At the SevenNet-0 (machine-learned potential) level, Al4CuIr2 (R-3m, #166) shows a heat of formation of -0.7 eV atom⁻¹.